Calculated properties

PtYGe2 (Immm), structure optimized with r2SCAN, axes chosen so that c > b > a by HSE06 + Boltzmann transport with a constant mean free path (remark: the same calculation in r2SCAN missed its lab check; so anisotropic that a polycrystal's value can lie far from the mean) -> 295 K ordinary Hall coeff. (low field, B along a, − for electrons, + for holes) 3.04 ×10⁻¹⁰ m³/C, ordinary low-field Hall coefficient RH for B ∥ b at 295 K (negative for electrons) 2.53 ×10⁻¹⁰ m³/C, low-field ordinary Hall coefficient RH at 295 K for B ∥ c 8.15 ×10⁻¹⁰ m³/C, ordinary RH at 295 K (low-field limit, directional average, negative if electron-like) 4.57 ×10⁻¹⁰ m³/C